First-principles data

- Zr3Si2, thin film exposing the (100) face, about 11 Å thick: GGA-PBE electron work function 3.54 eV
- HfO2 (hafnium dioxide), thin film exposing the (001) face, about 8 Å thick, with W for the outermost Hf: GGA-PBE theoretical E_g^dir 0.447 eV
- TiHfN (Cmmm): GGA-PBEsol wavenumber of the lowest-lying optical phonon at the Brillouin zone centre (negative if imaginary) 59.72 1/cm
- SiGeO4 (I-4m2): HSE06+D3(BJ) (remark: doubtful: it includes the strain energy of another functional's geometry) ΔH_mix relative to SiO2 (Fd-3m) and GeO2 (Fd-3m) 5.510 meV atom⁻¹
- rhombohedral BFO (R3c), neutral Fe-on-Bi antisite (FeBi), 30-atom cell: DFT-LDA total spin moment m_s of the cell 5 μB, largest atomic spin magnetic moment 4.029 μB
- CdSiCS(11-20) (P3m1), 10.0 Å film: RPBE+D3 ionization energy 4.66 eV
- rock-salt HfC (Fm-3m), (001) surface, 20.9 Å film: r2SCAN meta-GGA electron work function 4.15 eV; vs measured: HfC (Fm-3m): work function 3.4 eV
- ReCrCa2O6 (Fm-3m): PBE+U (remark: doubtful) near-Fermi-level density of states (DOS, window half-width ≈ 0.4 eV) 0.224 states/eV per atom, spin polarization near the Fermi level -93.34 %, largest atomic spin magnetic moment 2.670 μB
- MoTaSe4 (Cm), neutral Mo vacancy (VMo), 36-atom cell, from the pure elements: SevenNet-l3i5 (machine-learned potential) (remark: doubtful: it includes the strain energy of another functional's geometry) E_form 3.77 eV
- In3NAs2(100) (Imm2), 4.0 Å film: GGA-PBE theoretical band gap 1.57 eV
- Cd2HfSnO6 (Cm): revPBE (remark: doubtful) direction-averaged hole mass m_h (harmonic mean) 2.718 m0
- Mg2Ca (P63/mmc), substitutional Hf on the Ca site (HfCa), 1 in 12: GGA-PBEsol unit cell dimension a 6.142 angstrom, c 9.892 angstrom, mean dopant-site bond length (CN = 16) 3.528 angstrom, relative change in volume per atom -2.496 %
- hcp zirconium: AM05 near-Fermi-level density of states (DOS, window half-width ≈ 0.4 eV) 1.190 states/eV per atom
- SnSi3 (R3m): PET-OMat-S (machine-learned potential) V/N 23.9 Å3/atom
- FeB-type TiSi (Pnma), (001) surface, 10.0 Å film: PET-MAD-S 1.6 (machine-learned potential) specific surface energy 2.54 J/m^2
- 1T-hafnium disulphide (P-3m1), nanosheet, 2 layers: DFT-LDA theoretical band gap 0.89 eV; vs measured: bulk HfS2 (P-3m1): band gap 2.0 eV (indirect)
- Mg2STe (P3m1), neutral Mg vacancy (next to 1 S and 3 Te), 36-atom cell, from the pure elements: DFT-LDA (remark: doubtful: it includes the strain energy of another functional's geometry) E_form 3.83 eV
- Hf3Si3N8 (R3), neutral Si vacancy (VSi), 28-atom cell: PBE0@PBE theoretical energy gap between occupied and unoccupied states 2.012 eV, total spin moment m_s of the cell 2 μB, largest atomic spin magnetic moment 0.211 μB
- Zn2BaAs2, thin film exposing the (101) face, about 8 Å thick (on the ordered crystal's own axes): PW91 ionization energy 4.47 eV
- hcp cobalt metal(0001) (P63/mmc), 4.0 Å film: GGA-PBEsol near-Fermi-level density of states (DOS, window half-width ≈ 0.2 eV) 0.771 states/eV per atom, spin polarization near the Fermi level -58.96 %, largest atomic spin magnetic moment 1.757 μB
- Si2CGe(11-20) (R3m), 8.4 Å film: PBE+D3(BJ) electron work function 4.49 eV
- PdSe2 (palladium diselenide) (Pa-3), (100) slab, 6.2 Å film: PET-OMat-S (machine-learned potential) specific surface energy 0.19 J/m^2
- Heusler AlFe2Mn, substitutional Mo on the Fe site (MoFe), 1 in 16: GGA-PBEsol (remark: not the ground state) unit cell dimension a 5.636 angstrom, mean dopant-site bond length (CN = 8) 2.493 angstrom, relative change in volume per atom 1.952 %
- wurtzite zinc(II) sulfide(10-10) (P63mc), 9.7 Å film: HSE06 hybrid DFT theoretical E_g^dir 3.651 eV; vs measured: bulk ZnS (2H, P63mc): band gap 3.91 eV (2 K, gap at Gamma)